First-principles data

Formula, Space group, Method, Nearest neighbours (Cd–Cl) [Å], Nearest neighbours (Pb–Cl) [Å]
Pb3CdCl8, C222, r2SCAN+rVV10, 2.63, 2.85